DFT results

Calculations on Ir3In (Pm-3m) with DFT-LDA yield an incompressibility of 293 GPa.
With mBJ, we obtain for Ca2Zn3O5 (R3m) a harmonic average of the effective mass of holes over crystal directions of 1.742 m₀.
With GGA-PBEsol, we obtain for Cs2PbZnF6 (cesium lead zinc fluoride) (Fm-3m) (in the unit cell of Rb2PbZnF6) (remark: without LO-TO splitting) a top zone-centre optical mode of 475 cm-1.
With r²SCAN, we obtain for wurtzite aluminum nitride (P6_3mc) a lattice parameter along the a axis of 3.105 Å, a c-axis length of 4.975 Å, a density ρ of 3.277 g/cm^3, a nearest-neighbor distance averaged over all atoms of 1.887 Å and a mean bond length at the Al site for 4-fold coordination of 1.890 Å. When AlN (P63mc) is measured, a = 3.112, c = 4.981 Å (wurtzite) and the density is 3.26 g/cm³ (wurtzite, 300 K).
Calculations on AuScO2 (gold scandium oxide) (R-3m) with HSE yield a calculated VBM–CBM gap of 2.95 eV.
With r²SCAN, we obtain for Ti3AgN2 (titanium silver nitride) (P6_3/mmc) (remark: doubtful: the average over energy may be far from the value at the Fermi level itself, and can even change the other way) an electronic density of states near the Fermi level (within about 0.4 eV) of 0.585 states/eV per atom.
Calculations on LaSiGe (P6/mmm) with vdW-DF-C09 (remark: doubtful: it includes the strain energy of another functional's geometry) yield a formation energy per atom of -0.66 eV atom⁻¹.
Calculations on Y2AuO2 (yttrium gold oxide) (I4/mmm) with GGA-PBEsol yield an incompressibility of 94 GPa.
Calculations on Zn3Al2Se6 (zinc aluminum selenide) (R3) with SevenNet-0 (machine-learned potential) yield an incompressibility of 38 GPa.
With r²SCAN, we obtain for the Ca-Ti-Nb-Ir compound CaTiNbIr2 (I-4m2) a phonon resistivity ρ_ph perpendicular to c at T = 300 K of 26.03 uOhm cm, a phonon-limited resistivity along the c axis at 300 K of 25.09 uOhm cm, an e-ph coupling constant of 0.246 and an electronic mean free path at T = 300 K of 7.641 nm.
With TM, we obtain for In2AlP2As (P3m1) (-4.5% biaxial strain in the (0001) plane) an E(ε) − E(0) of 47.74 meV per atom and a mean in-plane stress σ_∥ (positive = tensile) of -7.257 GPa.
With GGA-PBEsol, we obtain for the Ta-Ni-Co-Cu compound TaNiCo2Cu2 (Imm2) a calculated VBM–CBM gap of 0.00 eV.
Calculations on HfTa2Pt2S10 (C2/m) with rVV10 yield an electronic density of states near the Fermi level (within about 0.4 eV) of 0.322 states/eV per atom, an isotropic shear modulus μ (Hill approximation) of 26.54 GPa, a Hill-averaged Young's modulus of 66.55 GPa and a ν (Hill average) of 0.254.
Calculations on NaRh3B (sodium rhodium boride) (P6/mmm) with GGA-PBEsol yield an average volume per atom of 13.7 Å^3/atom.
Calculations on the Hf-Li compound HfLi2 (P6/mmm) with rSCAN yield a formation energy per atom of 0.40 eV atom⁻¹.
With r²SCAN, we obtain for cubic BaMoO3 (-1% strain applied along the [001] axis) a lowest optical-branch frequency at the BZ center (negative for an imaginary mode) of 145.0 cm-1.
Calculations on ordered Sn0.5Ge2.5Pb (R3m) with HSE yield a formation energy per atom of 0.21 eV atom⁻¹.
With r²SCAN, we obtain for SrCdZn2Si2 (strontium cadmium zinc silicide) (P-3m1) an average volume per atom of 20.6 Å^3/atom.
Calculations on BaSrSn4As4 (barium strontium tin arsenide) (P2/m) with DFT-LDA yield an average volume per atom of 27.3 Å^3/atom.
Calculations on NaLiSc2Te4 (I-4) (on the lattice of NaLiGa2Te4) with HSE yield a calculated direct band gap of 2.880 eV.
With GGA-PBEsol, we obtain for Gd3YO4F4 (Cm) an isotropic shear modulus μ (Hill approximation) of 63.46 GPa, a Hill-averaged Young's modulus of 165.2 GPa, a frequency of the highest optical mode at Γ in the computed cell of 547.8 cm-1, a highest spin magnetic moment among all atomic sites of 6.862 μ_B, a GdOF–YOF mixing energy (R-3m endmembers as reference) of 1.077 meV per atom and a ν (Hill average) of 0.301.
Calculations on the Ir-Pt-Cu-Al compound IrPtCuAl (Pmmm) with GGA-PBEsol yield a lowest optical-branch frequency at the BZ center (negative for an imaginary mode) of 75.78 cm-1.
With HSE, we obtain for MnGa2S3O (P1) a mean bond length at the O site for 3-fold coordination of 1.933 Å.
Calculations on the Li-In-Cu compound LiInCu4 (F-43m) with PET-OMAD-S (machine-learned potential) yield a lowest optical-branch frequency at the BZ center (negative for an imaginary mode) of 73.61 cm-1.